Benchmark for LiUO3 (R3c)

### Formation energy
| source | value | notes |
|---|---|---|
| r2SCAN+U | -3.167 eV/atom | calculated |
| r2SCAN meta-GGA | -3.189 eV/atom | calculated |
| expt. | -1522.3 kJ/mol, or -3.1555 eV/atom | formation enthalpy, 298.15 K, solution calorimetry |
| expt. | -1522.3 kJ/mol, or -3.1555 eV/atom | formation enthalpy, 298.15 K |